Calculated properties

Task: estimate the PET-OMAD-S (machine-learned potential) result for orthorhombic InKS in Cmcm (remark: without LO-TO splitting).
Answer: highest-frequency Γ mode without LO–TO splitting 264 cm^-1

Task: estimate the PET-OMAD-S (machine-learned potential) result for the hexagonal Cu₃Ge₂Sc₃Si(10-10) surface in P-62m (film 16.7 angstroms in thickness).
Answer: surface energy per unit area 1.8 J/m^2

Task: estimate the r2SCAN meta-GGA result for a neutral Cu vacancy (site 1 of 4) in monoclinic Cu₈MgY₃ in Cm (pure-element reservoirs, 36-atom supercell).
Answer: defect formation energy 1.3 eV

Q: What does r2SCAN50 give for a Ge dopant on a Ga site in monoclinic AgGaSe₄Zn₂ in Pm (on 1 of 4 sublattice sites)?
A: The computed gap between the highest occupied and lowest unoccupied levels is 2.307 eV, the total spin moment m_s of the cell is 1 μB and the maximum local spin moment is 0.176 μB.

Q: What does HSE06 hybrid DFT give for neutral interstitial Ag in tetragonal AgAs₄Ca₂Pd₃ in P-4m2 (40-atom simulation cell)?
A: The near-Fermi-level density of states (DOS, window half-width ≈ 0.4 eV) is 0.284 states/eV per atom.

Task: estimate the MACE-MPA-0 (machine-learned potential) result for the cubic AlCu₂Pt(110) surface in F-43m (film 4.2 angstroms in thickness).
Answer: surface energy per unit area 1.2 J/m^2

Task: estimate the WC result for the monoclinic AgBiSn₂(010) surface in P2₁/m (film 13.0 angstroms in thickness).
Answer: near-Fermi-level density of states (DOS, window half-width ≈ 0.2 eV) 0.624 states/eV per atom

Q: What does r2SCAN+rVV10 give for a Cu dopant on a Ni site in tetragonal Al₄NiPtRu₂ in P4/mmm (on 1 of 4 sublattice sites)?
A: The near-Fermi-level density of states (DOS, window half-width ≈ 0.4 eV) is 0.260 states/eV per atom.

Q: What does WC give for the rhombohedral CdSe₄Sn₃(10-10) surface in R-3m (film 3.6 angstroms in thickness)?
A: The CBM depth below vacuum is 4.4 eV.

Q: What does r2SCAN+rVV10 give for the (010) surface of Y6CoBr10 in P-1 (8.0 Å film)?
A: The CBM depth below vacuum is 3.6 eV.

Q: What does DFT (PBEsol) give for the rhombohedral KP₃Zn₄(11-20) surface in R-3m (film 6.0 angstroms in thickness)?
A: The surface energy per unit area is 0.6 J/m^2.

Q: What does DD-PBE0 give for a Se dopant on a S site (site 5 of 6) in monoclinic Cd₂S₃Zn in Cm (on 1 of 18 sublattice sites)?
A: The computed largest eigenvalue gap in the neighborhood of the Fermi level is 2.628 eV and the computed gap between the highest occupied and lowest unoccupied levels is 2.628 eV.

Q: What does DD-r2SCANH give for tetragonal KMg₄Sb₃ in P4/mmm?
A: The computed largest eigenvalue gap in the neighborhood of the Fermi level is 1.463 eV and the computed gap between the highest occupied and lowest unoccupied levels is 1.463 eV.

Q: What does DFT-LDA give for Ta on a lattice site in hcp silver in P6₃/mmc (on 1 of 36 sublattice sites) (remark: doubtful: it includes the strain energy of another functional's geometry)?
A: The ΔE_sub is 1.8 eV.

Task: estimate the MS0 result for the trigonal MoNNb(11-20) surface in P3m1 (film 7.7 angstroms in thickness) (remark: doubtful: it includes the strain energy of another functional's geometry).
Answer: surface energy per unit area 2.3 J/m^2

Task: estimate the r2SCAN meta-GGA result for a Se dopant on an As site (site 1 of 3) in triclinic As₃In₆NP₂ in P1 (on 1 of 12 sublattice sites).
Answer: lattice parameter along the a axis 4.144 Å, cell parameter along the b axis 7.189 Å, lattice constant c 10.96 Å, average distance from the dopant site to its 4 nearest neighbors 2.707 Å and atomic volume change ΔΩ/Ω_0 0.362 %

Q: What does BEEF-vdW give for neutral Co on the Al site in tetragonal Al₂Co₂IrMn₂Rh in P-4m2 (pure-element reservoirs, 32-atom supercell) (remark: doubtful: it includes the strain energy of another functional's geometry)?
A: The defect formation energy is 2.3 eV.

Q: What does optPBE-vdW give for the rhombohedral Ca₂LuO₆Sb(11-20) surface in R-3 (film 5.7 angstroms in thickness)?
A: The CBM depth below vacuum is 3.4 eV.

Task: estimate the HSE06 hybrid DFT result for an As dopant on a Se site (site 3 of 3) in trigonal Mg₄S₅Se₃Zn₄ in P3m1 (on 1 of 9 sublattice sites).
Answer: computed largest eigenvalue gap in the neighborhood of the Fermi level 1.662 eV, computed gap between the highest occupied and lowest unoccupied levels 0.000 eV, total spin moment m_s of the cell 1 μB and maximum local spin moment 0.329 μB

Q: What does r2SCAN+rVV10 give for a neutral La vacancy (next to 1 Ni and 6 Pt) in orthorhombic La₄NiPt₃ in Pmm2 (pure-element reservoirs, 32-atom supercell) (remark: doubtful)?
A: The defect formation energy is 3.3 eV.

Task: estimate the r2SCAN meta-GGA result for the cubic Rh₃V(111) surface in Pm-3m (film 6.5 angstroms in thickness).
Answer: avg. NN distance r_NN 2.585 Å, extent of the slab's atomic coordinates along the surface normal 4.240 Å and closest atom–atom distance 2.565 Å

Q: What does DFT (PBEsol) give for the 2H-gold(11-20) surface (film 4.3 angstroms in thickness) (remark: doubtful)?
A: The near-Fermi-level density of states (DOS, window half-width ≈ 0.2 eV) is 0.374 states/eV per atom.

Task: estimate the DFT (PBEsol) result for Pb substituting for Al in Ba3AlO5 in I4/mcm (1 in 8).
Answer: ΔE_sub 5.0 eV

Task: estimate the HSE06 hybrid DFT result for triclinic BC₂Mo₂Sc₂ in P1.
Answer: formation energy from the elements -0.4 eV atom⁻¹